Computed values

polar o-phase (Pca21) Hf0.5Zr0.5O2(001) with RuAl(110) top and bottom contacts shorted together, 8 cation planes thick, ordered alloy, CsCl-type RuAl strained to fit the film, abrupt single-domain model, polarization counted from cubic fluorite, with 1/2 H added for each outermost cation at its top interface, polarized away from the top interface, at the interface that the polarization points toward by r2SCAN+rVV10 (remark: not checked against measurements; the film reconstructed here) => Zr(film)–Al(electrode) contacts per unit interface area 6.3 per nm², d_min(Zr_film–Al_electrode) 2.80 angstrom, avg. contact length, film Zr to electrode Al 3.04 angstrom, Hf(film)–Al(electrode) contacts per unit interface area 6.3 per nm², d_min(Hf_film–Al_electrode) 2.81 angstrom, avg. contact length, film Hf to electrode Al 3.18 angstrom